First-principles data

| Compound | Space group | Theory | Theoretical VBM–CBM gap [eV] | measured |
|---|---|---|---|---|
| orthorhombic Li3UO3N | Imm2 | HSE06 hybrid DFT | 2.9 | - |
| tetragonal cadmium gold tin sulfide (CdAu2SnS4) | P-42c | r2SCAN meta-GGA | 1.8 | - |
| monoclinic Te8S | C2 | r2SCAN meta-GGA | 0.7 | - |
| tetragonal HfO2 (hafnium dioxide) | I4/m | PBE0 | 7.1 | HfO2 (phase not stated): band gap 5.65 eV (300 K) |
| monoclinic silver nickel gallium telluride (Ag2NiGa2Te5) | C2 | HSE06 hybrid DFT | 1.1 | - |
| rhombohedral Gd2O3 (gadolinium(III) oxide) | R-3c | HSE06 hybrid DFT | 5.5 | Gd2O3 (Ia-3): band gap 5.3 eV (approximate) |
| orthorhombic BeSi2O5 | Ccc2 | HSE06 hybrid DFT | 7.7 | - |
| hexagonal InSn4 intermetallic | P6/mmm | r2SCAN meta-GGA | 0.0 | - |